{"formula": "three-step thermal ALD of Rh on the Rh(111) surface (Rh(acac)(CO)2 → O2 → CH3OH)", "case": "doses: 10 Pa for 2 s then 100 Pa for 10 s then 100 Pa for 10 s, with 5 s purges, acac: acetylacetonate", "xc": "a mean-field microkinetic model on r2SCAN+rVV10//rev-vdW-DF2 (worse than guessing on published processes)", "remark": "this model missed its lab check; depends on steps whose barriers are unknown; the model has no sink for the precursor's carbon, so any that stays limits growth; no sign that the precursor is stable; the slab's lower magnetic state isn't used", "T_max of the ALD window (temperature scan from 50 to 400 °C) [°C]": 325}